First-principles data

Cd2HgZn3Te6 (P3m1) (P3m1 site ordering, fraction of unlike pairs = 30%) was studied in MACE-MPA-0 (machine-learned potential), where its E_form equals -0.43 eV per atom. Within PBE+U, Sb2TaVO8 (P-1) is found to have an E_form of -2.37 eV per atom.